First-principles data

Within transition-state theory on r2SCAN+rVV10, an isolated Cu adatom on 2 ML of pseudomorphic Ta on W(110) (remark: not checked against measurements; the added element's arrangement is assumed) is found to have a Γ$_{hop}$ per path in the easiest direction at 25 °C of 9.3e+06 s⁻¹, a Γ$_{hop}$ per path in the easiest direction at 100 °C of 1e+08 s⁻¹, a Γ$_{hop}$ per path in the easiest direction at 250 °C of 1.5e+09 s⁻¹ and a Γ$_{hop}$ per path in the easiest direction at 400 °C of 6.8e+09 s⁻¹.
an isolated palladium adatom on a two-layer pseudomorphic palladium film on the (0001) surface of ruthenium was studied in transition-state theory on RPBE with r2SCAN+rVV10's prefactor (remark: not checked against measurements; the added element's arrangement is assumed; only a scale, as the barrier is under 3 kT), where its Γ$_{hop}$ per path in the easiest direction at 100 °C equals 1e+11 s⁻¹, its Γ$_{hop}$ per path in the easiest direction at 250 °C equals 2.3e+11 s⁻¹ and its Γ$_{hop}$ per path in the easiest direction at 400 °C equals 3.6e+11 s⁻¹.
a single Cu adatom atop a coherently strained Ir monolayer on Cu(111) was studied in transition-state theory on PBEsol (remark: not checked against measurements; probably depends on the cell's size; the added element's arrangement is assumed; the prefactor is assumed, and may be tenfold off), where its Γ$_{hop}$ per path in the easiest direction at 25 °C equals 1.2e+10 s⁻¹, its Γ$_{hop}$ per path in the easiest direction at 100 °C equals 5.4e+10 s⁻¹ and its Γ$_{hop}$ per path in the easiest direction at 250 °C equals 3.1e+11 s⁻¹.
an isolated Cu adatom on 2 ML of pseudomorphic Nb on Ta(110) was studied in transition-state theory on PBEsol with r2SCAN+rVV10's prefactor (remark: not checked against measurements; the added element's arrangement is assumed), where its Γ$_{hop}$ per path in the easiest direction at 25 °C equals 1.8e+07 s⁻¹, its Γ$_{hop}$ per path in the easiest direction at 100 °C equals 1.7e+08 s⁻¹, its Γ$_{hop}$ per path in the easiest direction at 250 °C equals 2.1e+09 s⁻¹ and its Γ$_{hop}$ per path in the easiest direction at 400 °C equals 8.5e+09 s⁻¹.
a single Cu adatom on Pd(1 ML, pseudomorphic)/Mo(110) was studied in transition-state theory on PBEsol with r2SCAN+rVV10's prefactor (remark: not checked against measurements; the added element's arrangement is assumed), where its Γ$_{hop}$ per path in the easiest direction at 25 °C equals 6.4e+06 s⁻¹, its Γ$_{hop}$ per path in the easiest direction at 100 °C equals 8.4e+07 s⁻¹, its Γ$_{hop}$ per path in the easiest direction at 250 °C equals 1.6e+09 s⁻¹ and its Γ$_{hop}$ per path in the easiest direction at 400 °C equals 8e+09 s⁻¹.